Calculated properties

HSE run on Cd3 F7 Sb3 Sr5 (space group P4/nmm) (remark: or more) finished: hole mass in HSE06, in the heaviest direction = 50 mₑ
HSE run on As1 Cd2 F2 Sb1 Sr2 (space group R3m) (remark: or more) finished: hole mass in HSE06, in the heaviest direction = 50 mₑ